{"compound": "Zr diffusion along the coincidence interface of Mo(001) with TiN(001)", "system": "domain-matched at 8:9 surface unit cells, 45° twist, TiN carrying strains of -0.7% and -0.7%", "method": "RPBE", "remark": "the same calculation in r2SCAN missed its lab check; an idealized interface", "diffusion barrier of the Zr_MoV_Mo pair along [010] [eV]": 2.26, "diffusion barrier of the Zr_MoV_Mo pair along [-100] [eV]": 2.26}